Ca₃Ag₄Pb₂ [No. 187]
functional: r2SCAN
net spin moment: 0.00 μ_B/atom